DFT results

Task: estimate the PBEsol result for the point defect B_P in chalcopyrite-type CuPN2 (1 in 8).
Answer: ΔE_sub 0.08 eV

Q: What does r²SCAN give for the point defect Cu_Rh in MnRhP (space group P31m, trigonal) (1 in 9)?
A: The ΔE_sub is 1.43 eV.

Task: estimate the HSE06 result for the point defect Sn_Al (14-fold site) in Ti2Co4Al3 (space group P-3m1, trigonal) (1 in 12) (remark: doubtful).
Answer: ΔE_sub 1.08 eV

Q: What does TM give for the point defect Mo_Al in strontium aluminum niobate (space group Fm-3m, cubic) (1 in 4) (remark: doubtful: it includes the strain energy of another functional's geometry)?
A: The ΔE_sub is 4.57 eV.

Q: What does HSE06 give for Ga substituting for In in InSnSb2 (space group R-3m) (1 in 7) (remark: doubtful: it includes the strain energy of another functional's geometry)?
A: The ΔE_sub is 0.23 eV.

Q: What does PET-OMat-S (machine-learned potential) give for Ni substituting for Rh in Li3RhH4 (space group Cmcm) (1 in 8)?
A: The ΔE_sub is 0.81 eV.

Task: estimate the PBEsol result for the point defect As_S in LiAgAl2S4 (space group I-4, tetragonal) (1 in 16).
Answer: ΔE_sub 2.68 eV

Task: estimate the r²SCAN result for the point defect Sb_S (3-fold site) in Cs2PbZn2S4 (space group C2/m, monoclinic) (1 in 12).
Answer: ΔE_sub 2.68 eV

Q: What does MACE-MPA-0+D3(BJ) (machine-learned potential) give for the point defect Y_La (8-fold site) in monoclinic lanthanum oxyorthosilicate (1 in 8)?
A: The ΔE_sub is 0.32 eV.

Task: estimate the optB88-vdW result for the point defect Bi_Si (next to 3 Pt and 6 Zr) in ZrPtSi (space group P31m, trigonal) (1 in 9) (remark: doubtful: it includes the strain energy of another functional's geometry).
Answer: ΔE_sub 2.62 eV

Task: estimate the HSE06 result for the point defect Cu_Mg in Ca4MgAu (space group F-43m, cubic) (1 in 4).
Answer: ΔE_sub 0.52 eV

Task: estimate the r²SCAN result for the point defect P_As in a sheet of tin arsenide (1 in 18).
Answer: ΔE_sub 0.19 eV

Q: What does r²SCAN+rVV10 give for the point defect Ag_Al in aluminum diboride (space group P6/mmm, hexagonal) (1 in 24) (remark: doubtful)?
A: The ΔE_sub is 2.01 eV.

Task: estimate the r²SCAN result for the point defect Hf_V in VCo3 (space group Pm-3m, cubic) (1 in 8) (remark: doubtful).
Answer: ΔE_sub 0.12 eV

Q: What does r²SCAN+D3(BJ)-ATM give for the point defect Te_I in Zr2IBr5 (space group Amm2, orthorhombic) (1 in 4)?
A: The ΔE_sub is 0.64 eV.

Q: What does LDA give for the point defect Cl_O (4-fold site) in post-perovskite calcium iridate (1 in 18) (remark: doubtful: it includes the strain energy of another functional's geometry)?
A: The ΔE_sub is 3.19 eV.

Q: What does HSE06 give for the point defect S_Se in Sr3Sc2Cu2O5Se2 (space group I4/mmm, tetragonal) (1 in 4) (remark: doubtful: it includes the strain energy of another functional's geometry)?
A: The ΔE_sub is -0.02 eV.

Task: estimate the LDA result for S substituting for Se (4-fold site) in Mo6BiSe8 (space group R-3) (1 in 16) (remark: doubtful: it includes the strain energy of another functional's geometry).
Answer: ΔE_sub -0.38 eV

Q: What does r²SCAN give for P substituting for Se in Sn3SeTe2 (space group P-3m1) (1 in 4) (remark: doubtful)?
A: The ΔE_sub is 0.99 eV.

Task: estimate the r²SCAN+rVV10 result for the point defect Hg_In (12-fold site) in LaFeIn5 (space group P4/mmm, tetragonal) (1 in 20) (remark: not the ground state).
Answer: ΔE_sub 0.13 eV

Q: What does PBEsol give for the point defect Cd_Ca in CaSc2Pt3 (space group P4/mmm, tetragonal) (1 in 4)?
A: The ΔE_sub is 0.87 eV.

Q: What does PET-MAD-S 1.6+D3(BJ) (machine-learned potential) give for In substituting for Pb in LiGaPb2O6 (space group P-31m) (1 in 6)?
A: The ΔE_sub is -0.94 eV.

Task: estimate the PBEsol result for the point defect Fe_Rh in CrIr2Rh (space group Ama2, orthorhombic) (1 in 8) (remark: doubtful).
Answer: ΔE_sub 0.01 eV

Task: estimate the r²SCAN+rVV10 result for the point defect Ti_Zr in ZrInSb2 (space group Amm2, orthorhombic) (1 in 6).
Answer: ΔE_sub 1.11 eV